Calculated properties

formula & symmetry & case & method & unit-cell edge length a [Å] & cell parameter along the b axis [Å] & c lattice constant [Å] & average of the 4 shortest interatomic distances from the doping site [Å] & atomic volume change ΔΩ/Ω0 [%] \\
\hline
ordered Mg0.4Hg0.4Zn0.2S & #8 & point defect Te_{S} (next to 2 Hg, 1 Mg and 1 Zn), 1 in 15 & DFT-r2SCAN & 13.48 & 4.056 & 9.982 & 2.715 & 2.425 \\